At the r²SCAN level, the hcp Ru(0001) / Rh2Si-terminated MnP-type RhSi(101) junction (bottom-up, matched 12:3 in-plane cells, ≤ 2.1% lattice strain, aligned close-packed directions) (remark: an idealized interface) shows an interlayer spacing (between the lower Ru and the upper RhSi) of 2.20 Å.